Simulation summary

Compound & Space group & System & Functional & Remark & Result \\
\hline
orthorhombic SnTi$_3$ & - & - & LDA & - & density of states within about 0.2 eV of the Fermi level 0.929 states/eV per atom \\
Sc$_2$AgSn intermetallic & Fm-3m & - & r2SCAN-L & - & density of states within about 0.2 eV of the Fermi level 1.088 states/eV per atom; mean Fermi velocity 1.853 10⁵ m/s \\
PtCaGeSi$_2$ & I4mm & - & mBEEF & - & density of states within about 0.2 eV of the Fermi level 0.263 states/eV per atom \\
In3TePS & P3m1 & - & rev-vdW-DF2 & doubtful & density of states within about 0.2 eV of the Fermi level 0.290 states/eV per atom \\
Ta3W2V & P4/mmm & - & LDA & - & density of states within about 0.2 eV of the Fermi level 1.043 states/eV per atom \\
La4Ga2N & I4/mmm & - & PBEsol & - & density of states within about 0.2 eV of the Fermi level 0.797 states/eV per atom; shear modulus (Hill average) 16.59 GPa; Young's modulus (Hill average) 45.49 GPa; elastic constant C11 113.5 GPa; elastic constant C12 16.08 GPa; elastic constant C13 48.72 GPa \\
LiAu$_5$Al intermetallic & P4/mmm & - & HSE06 & - & density of states within about 0.2 eV of the Fermi level 0.238 states/eV per atom \\
Rh$_2$PtCu$_3$ intermetallic & Amm2 & +6.75% shear, axes [100] and [010] & optB88-vdW & - & density of states within about 0.2 eV of the Fermi level 1.188 states/eV per atom; energy relative to the unstrained cell 17.00 meV/atom; shear stress 6.039 GPa \\
Co$_2$YLaGe$_2$Si$_4$ & Amm2 & - & r²SCAN & - & density of states within about 0.2 eV of the Fermi level 0.303 states/eV per atom \\
CaCu$_2$In intermetallic & Fm-3m & - & optB88-vdW & - & density of states within about 0.2 eV of the Fermi level 0.464 states/eV per atom; mean Fermi velocity 7.389 10⁵ m/s \\
HfYB4 & Pmmm & - & PBEsol & - & density of states within about 0.2 eV of the Fermi level 0.203 states/eV per atom; shear modulus (Hill average) 203.0 GPa; Young's modulus (Hill average) 462.1 GPa; Drude plasma energy (mean over directions) 4.933 eV; resistivity times mean free path, ρλ (mean over directions) 14.53 10⁻¹⁶ Ω m²; Poisson's ratio (Hill average) 0.138 \\
cobalt distannide & I4/mcm & - & r²SCAN & - & density of states within about 0.2 eV of the Fermi level 0.450 states/eV per atom; Drude plasma energy (mean over directions) 4.667 eV; Drude plasma energy (in the basal plane) 5.021 eV; Drude plasma energy (along c) 3.861 eV; resistivity times mean free path, ρλ (mean over directions) 13.96 10⁻¹⁶ Ω m²; resistivity times mean free path, ρλ (in the basal plane) 12.14 10⁻¹⁶ Ω m² \\
NbMoAl$_6$ intermetallic & P4/mmm & - & SOGGA & - & density of states within about 0.2 eV of the Fermi level 0.494 states/eV per atom \\
YAu$_4$In intermetallic & Cmmm & - & r²SCAN & - & density of states within about 0.2 eV of the Fermi level 0.330 states/eV per atom; Drude plasma energy (mean over directions) 4.997 eV; resistivity times mean free path, ρλ (mean over directions) 15.41 10⁻¹⁶ Ω m² \\
YPd2Sn & Fm-3m & - & HSE06 & - & density of states within about 0.2 eV of the Fermi level 0.390 states/eV per atom; mean Fermi velocity 6.505 10⁵ m/s \\
B2 MnNi & - & under uniaxial strain of +1.5% in the [001] direction & r²SCAN & - & density of states within about 0.2 eV of the Fermi level 0.505 states/eV per atom; mean Fermi velocity 4.305 10⁵ m/s; spin polarisation near the Fermi level -36.16 %; largest spin moment on one atom 3.871 μB; energy relative to the unstrained cell 0.757 meV/atom; uniaxial stress, positive in tension 0.827 GPa \\
Nb$_6$IrAl intermetallic & Pm-3 & - & r²SCAN & - & density of states within about 0.2 eV of the Fermi level 0.822 states/eV per atom \\
ZrIrCu intermetallic & Cmcm & external pressure of 15 GPa & PBEsol & - & density of states within about 0.2 eV of the Fermi level 0.558 states/eV per atom \\
SnSi$_2$Ge$_3$ & P3m1 & -1% (0001) biaxial strain & r²SCAN & - & density of states within about 0.2 eV of the Fermi level 0.043 states/eV per atom; energy relative to the unstrained cell 2.733 meV/atom; mean in-plane stress, positive in tension -1.739 GPa \\
dhcp Pd & P63/mmc & +1.6% uniaxial strain along [11-20] & PBEsol & - & density of states within about 0.2 eV of the Fermi level 2.152 states/eV per atom; mean Fermi velocity 2.385 10⁵ m/s; energy relative to the unstrained cell 1.413 meV/atom; uniaxial stress, positive in tension 1.737 GPa \\
ZrPdSi$_2$ (zirconium palladium silicide) & R-3m & - & r²SCAN & - & density of states within about 0.2 eV of the Fermi level 0.212 states/eV per atom; mean Fermi velocity 5.657 10⁵ m/s; Drude plasma energy (mean over directions) 3.611 eV; Drude plasma energy (in the basal plane) 3.404 eV; Drude plasma energy (along c) 3.995 eV; resistivity times mean free path, ρλ (mean over directions) 25.07 10⁻¹⁶ Ω m² \\
Mo$_2$VS$_3$Se$_3$ & P3m1 & - & PBEsol & doubtful & density of states within about 0.2 eV of the Fermi level 0.471 states/eV per atom; largest spin moment on one atom 0.740 μB \\
TiTaIr$_2$ intermetallic & Pm & - & r2SCAN+SOC & - & density of states within about 0.2 eV of the Fermi level 0.603 states/eV per atom; mean Fermi velocity 3.565 10⁵ m/s \\
AlCu intermetallic & P6/mmm & under uniaxial strain of +1.2% in the [1-100] direction & r2SCAN+D4 & - & density of states within about 0.2 eV of the Fermi level 0.284 states/eV per atom; energy relative to the unstrained cell 0.737 meV/atom; uniaxial stress, positive in tension 1.506 GPa \\
fluorite-type cobalt disilicide & - & biaxially strained by +2% in the (001) plane, cell otherwise fixed & OFR2 & - & density of states within about 0.2 eV of the Fermi level 0.359 states/eV per atom; mean Fermi velocity 7.211 10⁵ m/s; energy relative to the unstrained cell 11.86 meV/atom; mean in-plane stress, positive in tension 7.719 GPa \\
ZrSn2 & I4/mcm & - & HSE06 & - & density of states within about 0.2 eV of the Fermi level 0.345 states/eV per atom; elastic constant C11 50.05 GPa; elastic constant C12 57.39 GPa; elastic constant C13 18.17 GPa; elastic constant C33 103.6 GPa; elastic constant C44 35.23 GPa \\
Lu2PdAg & P4/mmm & +0.5% uniaxial strain along [110] & r²SCAN & doubtful & density of states within about 0.2 eV of the Fermi level 0.535 states/eV per atom; mean Fermi velocity 7.027 10⁵ m/s \\
Pd$_5$CoGeSi$_2$ & Amm2 & - & AM05 & - & density of states within about 0.2 eV of the Fermi level 0.459 states/eV per atom \\
1T-titanium(IV) telluride & P-3m1 & - & r2SCAN-L & - & density of states within about 0.2 eV of the Fermi level 0.461 states/eV per atom; mean Fermi velocity 3.669 10⁵ m/s \\
LaNiRuGe2 & I-4m2 & - & r²SCAN & - & density of states within about 0.2 eV of the Fermi level 0.523 states/eV per atom; Drude plasma energy (mean over directions) 3.953 eV; Drude plasma energy (in the basal plane) 3.204 eV; Drude plasma energy (along c) 5.133 eV; resistivity times mean free path, ρλ (mean over directions) 15.87 10⁻¹⁶ Ω m²; resistivity times mean free path, ρλ (in the basal plane) 22.23 10⁻¹⁶ Ω m² \\
TiCo$_2$In intermetallic & Fm-3m & same cell size and shape as HfCo$_2$In & MS2 & doubtful & density of states within about 0.2 eV of the Fermi level 0.869 states/eV per atom; mean Fermi velocity 2.708 10⁵ m/s; spin polarisation near the Fermi level -32.15 %; largest spin moment on one atom 1.176 μB \\
Ti$_3$Ir intermetallic & Cmcm & - & optPBE-vdW & - & density of states within about 0.2 eV of the Fermi level 1.003 states/eV per atom \\